Calculations on orthorhombic Y2IrAuIn4 (No. 38) with r²SCAN yield a free-carrier plasma frequency of 3.63 eV, a √⟨v_F²⟩ of 5.72 ×10⁵ m/s, a product of electrical resistivity ρ and carrier mean free path λ of 22.7 ×10⁻¹⁶ Ω m², a min. plasma freq. of 2.69 eV, a largest intraband plasma frequency of 4.52 eV and an electrical resistivity times electron mean free path (ρ·λ) for transport along the best axis of 14.7 ×10⁻¹⁶ Ω m². With r²SCAN, we obtain for CaZn2 (Fd-3m) a free-carrier plasma frequency of 5.97 eV, a √⟨v_F²⟩ of 7.42 ×10⁵ m/s and a product of electrical resistivity ρ and carrier mean free path λ of 11.1 ×10⁻¹⁶ Ω m². Calculations on tetragonal AgGaAl2 (No. 123) with r²SCAN yield a free-carrier plasma frequency of 9.51 eV, a √⟨v_F²⟩ of 13.8 ×10⁵ m/s, a product of electrical resistivity ρ and carrier mean free path λ of 7.93 ×10⁻¹⁶ Ω m², a min. plasma freq. of 8.15 eV, a largest intraband plasma frequency of 10.12 eV and an electrical resistivity times electron mean free path (ρ·λ) for transport along the best axis of 7.14 ×10⁻¹⁶ Ω m². With r²SCAN, we obtain for La2Pd3Sn5 (Ibam) a free-carrier plasma frequency of 3.01 eV, a √⟨v_F²⟩ of 4.97 ×10⁵ m/s, a product of electrical resistivity ρ and carrier mean free path λ of 29.1 ×10⁻¹⁶ Ω m², a min. plasma freq. of 2.33 eV, a largest intraband plasma frequency of 3.43 eV and an electrical resistivity times electron mean free path (ρ·λ) for transport along the best axis of 22.7 ×10⁻¹⁶ Ω m². With r²SCAN+rVV10, we obtain for La2SbS (P-3m1) a free-carrier plasma frequency of 2.94 eV, a √⟨v_F²⟩ of 4.84 ×10⁵ m/s, a product of electrical resistivity ρ and carrier mean free path λ of 30.2 ×10⁻¹⁶ Ω m², a min. plasma freq. of 1.89 eV, a largest intraband plasma frequency of 3.34 eV and an electrical resistivity times electron mean free path (ρ·λ) for transport along the best axis of 23.6 ×10⁻¹⁶ Ω m². Calculations on monoclinic GaHf5S8 (No. 12) with r²SCAN yield a free-carrier plasma frequency of 2.28 eV, a √⟨v_F²⟩ of 2.77 ×10⁵ m/s, a product of electrical resistivity ρ and carrier mean free path λ of 28.8 ×10⁻¹⁶ Ω m², a min. plasma freq. of 1.31 eV, a largest intraband plasma frequency of 3.35 eV and an electrical resistivity times electron mean free path (ρ·λ) for transport along the best axis of 14.0 ×10⁻¹⁶ Ω m². Calculations on orthorhombic Y3Ga9Al2 (No. 71) with r²SCAN yield a free-carrier plasma frequency of 4.35 eV, a √⟨v_F²⟩ of 7.39 ×10⁵ m/s, a product of electrical resistivity ρ and carrier mean free path λ of 20.7 ×10⁻¹⁶ Ω m², a min. plasma freq. of 3.58 eV, a largest intraband plasma frequency of 5.00 eV and an electrical resistivity times electron mean free path (ρ·λ) for transport along the best axis of 16.6 ×10⁻¹⁶ Ω m². With r²SCAN, we obtain for Cu2Cd Laves phase (No. 194) a free-carrier plasma frequency of 6.92 eV, a √⟨v_F²⟩ of 8.80 ×10⁵ m/s, a product of electrical resistivity ρ and carrier mean free path λ of 9.74 ×10⁻¹⁶ Ω m², a min. plasma freq. of 6.33 eV, a largest intraband plasma frequency of 7.20 eV and an electrical resistivity times electron mean free path (ρ·λ) for transport along the best axis of 9.18 ×10⁻¹⁶ Ω m². With r²SCAN, we obtain for monoclinic La8CoNi2Ru (No. 10) a free-carrier plasma frequency of 2.44 eV, a √⟨v_F²⟩ of 3.04 ×10⁵ m/s, a product of electrical resistivity ρ and carrier mean free path λ of 26.7 ×10⁻¹⁶ Ω m², a min. plasma freq. of 2.10 eV, a largest intraband plasma frequency of 2.81 eV and an electrical resistivity times electron mean free path (ρ·λ) for transport along the best axis of 20.0 ×10⁻¹⁶ Ω m². With r²SCAN, we obtain for orthorhombic Li2CaMg10 (No. 69) a free-carrier plasma frequency of 5.03 eV, a √⟨v_F²⟩ of 6.53 ×10⁵ m/s, a product of electrical resistivity ρ and carrier mean free path λ of 13.7 ×10⁻¹⁶ Ω m², a min. plasma freq. of 4.76 eV, a largest intraband plasma frequency of 5.19 eV and an electrical resistivity times electron mean free path (ρ·λ) for transport along the best axis of 12.8 ×10⁻¹⁶ Ω m². Calculations on BaAu2In2 (Pnma) with r²SCAN yield a free-carrier plasma frequency of 3.54 eV, a √⟨v_F²⟩ of 4.73 ×10⁵ m/s, a product of electrical resistivity ρ and carrier mean free path λ of 20.2 ×10⁻¹⁶ Ω m², a min. plasma freq. of 2.92 eV, a largest intraband plasma frequency of 4.36 eV and an electrical resistivity times electron mean free path (ρ·λ) for transport along the best axis of 13.6 ×10⁻¹⁶ Ω m². Calculations on MnPtRhO6 (P-31c) with r²SCAN yield a free-carrier plasma frequency of 0.98 eV, a √⟨v_F²⟩ of 1.08 ×10⁵ m/s, a product of electrical resistivity ρ and carrier mean free path λ of 58.6 ×10⁻¹⁶ Ω m², a min. plasma freq. of 0.96 eV, a largest intraband plasma frequency of 0.99 eV and an electrical resistivity times electron mean free path (ρ·λ) for transport along the best axis of 58.3 ×10⁻¹⁶ Ω m². With r²SCAN+rVV10, we obtain for monoclinic Ag3Te2Cl2 (No. 12) a free-carrier plasma frequency of 2.28 eV, a √⟨v_F²⟩ of 3.95 ×10⁵ m/s, a product of electrical resistivity ρ and carrier mean free path λ of 42.6 ×10⁻¹⁶ Ω m², a min. plasma freq. of 1.21 eV, a largest intraband plasma frequency of 3.33 eV and an electrical resistivity times electron mean free path (ρ·λ) for transport along the best axis of 25.8 ×10⁻¹⁶ Ω m². With r²SCAN, we obtain for orthorhombic LaPt2Ga3 (No. 63) a free-carrier plasma frequency of 3.55 eV, a √⟨v_F²⟩ of 5.13 ×10⁵ m/s, a product of electrical resistivity ρ and carrier mean free path λ of 21.6 ×10⁻¹⁶ Ω m², a min. plasma freq. of 2.91 eV, a largest intraband plasma frequency of 3.94 eV and an electrical resistivity times electron mean free path (ρ·λ) for transport along the best axis of 18.0 ×10⁻¹⁶ Ω m². Calculations on CmRuCu (Imma) with r²SCAN yield a free-carrier plasma frequency of 3.63 eV, a √⟨v_F²⟩ of 3.61 ×10⁵ m/s, a product of electrical resistivity ρ and carrier mean free path λ of 14.5 ×10⁻¹⁶ Ω m², a min. plasma freq. of 2.68 eV, a largest intraband plasma frequency of 4.95 eV and an electrical resistivity times electron mean free path (ρ·λ) for transport along the best axis of 8.12 ×10⁻¹⁶ Ω m². Calculations on RuRh2Ga3 (P-3m1) with r²SCAN yield a free-carrier plasma frequency of 4.89 eV, a √⟨v_F²⟩ of 7.67 ×10⁵ m/s, a product of electrical resistivity ρ and carrier mean free path λ of 17.2 ×10⁻¹⁶ Ω m², a min. plasma freq. of 4.23 eV, a largest intraband plasma frequency of 5.19 eV and an electrical resistivity times electron mean free path (ρ·λ) for transport along the best axis of 15.8 ×10⁻¹⁶ Ω m². With r²SCAN, we obtain for tetragonal Sr2CoPtN (No. 123) a free-carrier plasma frequency of 0.62 eV, a √⟨v_F²⟩ of 3.69 ×10⁵ m/s, a product of electrical resistivity ρ and carrier mean free path λ of 611 ×10⁻¹⁶ Ω m², a min. plasma freq. of 0.29 eV, a largest intraband plasma frequency of 1.00 eV and an electrical resistivity times electron mean free path (ρ·λ) for transport along the best axis of 264 ×10⁻¹⁶ Ω m². Calculations on triclinic Li2AgMnBr6 (No. 1) with r²SCAN+U+rVV10 yield a free-carrier plasma frequency of 1.02 eV, a √⟨v_F²⟩ of 2.28 ×10⁵ m/s, a product of electrical resistivity ρ and carrier mean free path λ of 116 ×10⁻¹⁶ Ω m², a min. plasma freq. of 0.88 eV, a largest intraband plasma frequency of 1.15 eV and an electrical resistivity times electron mean free path (ρ·λ) for transport along the best axis of 91.0 ×10⁻¹⁶ Ω m². Calculations on Ti5Sn (P-62m) with r²SCAN yield a free-carrier plasma frequency of 2.69 eV, a √⟨v_F²⟩ of 2.26 ×10⁵ m/s, a product of electrical resistivity ρ and carrier mean free path λ of 16.6 ×10⁻¹⁶ Ω m², a min. plasma freq. of 2.12 eV, a largest intraband plasma frequency of 3.56 eV and an electrical resistivity times electron mean free path (ρ·λ) for transport along the best axis of 9.38 ×10⁻¹⁶ Ω m². Calculations on tetragonal Y2Pt5Cu2Ga (No. 127) with r²SCAN yield a free-carrier plasma frequency of 3.18 eV, a √⟨v_F²⟩ of 4.90 ×10⁵ m/s, a product of electrical resistivity ρ and carrier mean free path λ of 26.2 ×10⁻¹⁶ Ω m², a min. plasma freq. of 2.26 eV, a largest intraband plasma frequency of 4.48 eV and an electrical resistivity times electron mean free path (ρ·λ) for transport along the best axis of 14.5 ×10⁻¹⁶ Ω m². With r²SCAN, we obtain for tetragonal Pd6AgAl (No. 123) a free-carrier plasma frequency of 5.57 eV, a √⟨v_F²⟩ of 4.47 ×10⁵ m/s, a product of electrical resistivity ρ and carrier mean free path λ of 8.75 ×10⁻¹⁶ Ω m², a min. plasma freq. of 5.57 eV, a largest intraband plasma frequency of 5.58 eV and an electrical resistivity times electron mean free path (ρ·λ) for transport along the best axis of 8.40 ×10⁻¹⁶ Ω m². Calculations on tetragonal HfMoN (No. 129) with r²SCAN yield a free-carrier plasma frequency of 4.92 eV, a √⟨v_F²⟩ of 5.94 ×10⁵ m/s, a product of electrical resistivity ρ and carrier mean free path λ of 13.0 ×10⁻¹⁶ Ω m², a min. plasma freq. of 4.37 eV, a largest intraband plasma frequency of 5.17 eV and an electrical resistivity times electron mean free path (ρ·λ) for transport along the best axis of 12.0 ×10⁻¹⁶ Ω m². With r²SCAN, we obtain for orthorhombic La4CuN (No. 59) a free-carrier plasma frequency of 2.57 eV, a √⟨v_F²⟩ of 3.01 ×10⁵ m/s, a product of electrical resistivity ρ and carrier mean free path λ of 23.8 ×10⁻¹⁶ Ω m², a min. plasma freq. of 2.25 eV, a largest intraband plasma frequency of 2.94 eV and an electrical resistivity times electron mean free path (ρ·λ) for transport along the best axis of 18.3 ×10⁻¹⁶ Ω m². Calculations on monoclinic Pd6Au3Te (No. 11) with r²SCAN yield a free-carrier plasma frequency of 3.26 eV, a √⟨v_F²⟩ of 4.10 ×10⁵ m/s, a product of electrical resistivity ρ and carrier mean free path λ of 20.6 ×10⁻¹⁶ Ω m², a min. plasma freq. of 2.45 eV, a largest intraband plasma frequency of 3.73 eV and an electrical resistivity times electron mean free path (ρ·λ) for transport along the best axis of 17.0 ×10⁻¹⁶ Ω m². With r²SCAN, we obtain for Hf4NiSi (I422) a free-carrier plasma frequency of 2.98 eV, a √⟨v_F²⟩ of 2.58 ×10⁵ m/s, a product of electrical resistivity ρ and carrier mean free path λ of 15.8 ×10⁻¹⁶ Ω m², a min. plasma freq. of 2.66 eV, a largest intraband plasma frequency of 3.54 eV and an electrical resistivity times electron mean free path (ρ·λ) for transport along the best axis of 13.3 ×10⁻¹⁶ Ω m². With r²SCAN, we obtain for τ-Zr2Co21B6 a free-carrier plasma frequency of 2.73 eV, a √⟨v_F²⟩ of 1.73 ×10⁵ m/s, a product of electrical resistivity ρ and carrier mean free path λ of 16.5 ×10⁻¹⁶ Ω m² and a spin polarization of the current of 65 %. With r²SCAN, we obtain for orthorhombic CaHf2ZrN4 (No. 74) a free-carrier plasma frequency of 5.51 eV, a √⟨v_F²⟩ of 8.34 ×10⁵ m/s, a product of electrical resistivity ρ and carrier mean free path λ of 14.2 ×10⁻¹⁶ Ω m², a min. plasma freq. of 5.26 eV, a largest intraband plasma frequency of 5.68 eV and an electrical resistivity times electron mean free path (ρ·λ) for transport along the best axis of 13.5 ×10⁻¹⁶ Ω m². Calculations on LaNi5Si3 (Cmcm) with r²SCAN yield a free-carrier plasma frequency of 2.68 eV, a √⟨v_F²⟩ of 3.03 ×10⁵ m/s, a product of electrical resistivity ρ and carrier mean free path λ of 22.5 ×10⁻¹⁶ Ω m², a min. plasma freq. of 2.35 eV, a largest intraband plasma frequency of 3.07 eV and an electrical resistivity times electron mean free path (ρ·λ) for transport along the best axis of 17.3 ×10⁻¹⁶ Ω m². Calculations on CrB-type HfPt with r²SCAN yield a free-carrier plasma frequency of 4.02 eV, a √⟨v_F²⟩ of 5.43 ×10⁵ m/s, a product of electrical resistivity ρ and carrier mean free path λ of 17.4 ×10⁻¹⁶ Ω m², a min. plasma freq. of 3.44 eV, a largest intraband plasma frequency of 4.77 eV and an electrical resistivity times electron mean free path (ρ·λ) for transport along the best axis of 13.1 ×10⁻¹⁶ Ω m². Calculations on orthorhombic ScMg2Al (No. 63) with r²SCAN yield a free-carrier plasma frequency of 3.71 eV, a √⟨v_F²⟩ of 4.26 ×10⁵ m/s, a product of electrical resistivity ρ and carrier mean free path λ of 17.7 ×10⁻¹⁶ Ω m², a min. plasma freq. of 3.34 eV, a largest intraband plasma frequency of 4.14 eV and an electrical resistivity times electron mean free path (ρ·λ) for transport along the best axis of 15.5 ×10⁻¹⁶ Ω m². With r²SCAN, we obtain for trigonal ScPd3In2 (No. 164) a free-carrier plasma frequency of 5.02 eV, a √⟨v_F²⟩ of 6.28 ×10⁵ m/s, a product of electrical resistivity ρ and carrier mean free path λ of 12.8 ×10⁻¹⁶ Ω m², a min. plasma freq. of 4.38 eV, a largest intraband plasma frequency of 5.31 eV and an electrical resistivity times electron mean free path (ρ·λ) for transport along the best axis of 11.6 ×10⁻¹⁶ Ω m². With r²SCAN, we obtain for LaMgSn (P63/mmc) a free-carrier plasma frequency of 2.97 eV, a √⟨v_F²⟩ of 3.94 ×10⁵ m/s, a product of electrical resistivity ρ and carrier mean free path λ of 23.6 ×10⁻¹⁶ Ω m², a min. plasma freq. of 2.61 eV, a largest intraband plasma frequency of 3.59 eV and an electrical resistivity times electron mean free path (ρ·λ) for transport along the best axis of 15.3 ×10⁻¹⁶ Ω m².